[DFT-r2SCAN] Ba3Hf2O7 (I4/mmm), +1.5% biaxial strain in the (100) plane, other dimensions held: lowest zone-center optical phonon frequency (negative if imaginary) = 61.16 cm-1, average ε∞ = 4.130, directionally averaged long-wavelength refractive index = 2.032
[GFN1-xTB (tight binding)] Ti3TaC4 (Cmmm, orthorhombic): lowest zone-center optical phonon frequency (negative if imaginary) = 173.1 cm-1
[DFT-PBEsol] ZnCuYLa (F-43m, cubic): lowest zone-center optical phonon frequency (negative if imaginary) = 70.83 cm-1
[MACE-MPA-0 (machine-learned potential)] Al3RhIr2 (Cmmm, orthorhombic), ε_biax = +1% in the (001) plane: lowest zone-center optical phonon frequency (negative if imaginary) = 98.30 cm-1